[r2SCAN+U] tetragonal V2O9P2F2 (space group I4mm): magnetic moment = 0.00 μB/atom
[r2SCAN meta-GGA] Ta2MoB4 (space group Imm2): volume = 10.0 Å³/atom